DFT results

At the HSE06 level, interstitial F next to interstitial H in monoclinic HfO2 [P21/c] (charge -1, spin 1/2, about C1 symmetry, nucleus: Hf with 7 O at 2.08 to 2.27 Å and 1 H at 2.42 Å, with the most spin) (remark: hardly checked against measurements for such a metal; this charge is never the stable one; the orbital term is left out, and may be large; the isotropic part lacks core polarization) shows an A_iso(¹⁷⁷Hf) of -20.2 MHz and a ¹⁷⁷Hf anisotropic hyperfine parameter b (A∥ = a + 2b) of 6.33 MHz.

At the r2SCAN on HSE06 geometries level, a substitutional Cu impurity at the Hf site in HfZrO4 (hafnium zirconate) [Pc, monoclinic] (polar orthorhombic phase, Hf and Zr in alternate (001) planes, charge -1, spin 1, about C1 symmetry, nucleus: Hf with 7 O at 2.03 to 2.32 Å, 3.71 Å from the atom with the most spin) (remark: hardly checked against measurements for such a metal; the isotropic part lacks core polarization) shows an A_iso(¹⁷⁷Hf) of 1.99 MHz and a ¹⁷⁷Hf anisotropic hyperfine parameter b (A∥ = a + 2b) of 0.64 MHz.

At the r2SCAN on HSE06 geometries level, a vacant Hf site in HfSiO4 (hafnium orthosilicate) [I41/amd, tetragonal] (charge -1, spin 1/2, about C1 symmetry, nucleus: Hf with 8 O at 2.09 to 2.28 Å, 4.23 Å from the atom with the most spin) (remark: this charge is never the stable one; the isotropic part lacks core polarization) shows an A_iso(¹⁷⁷Hf) of -1.17 MHz and a ¹⁷⁷Hf anisotropic hyperfine parameter b (A∥ = a + 2b) of 0.14 MHz.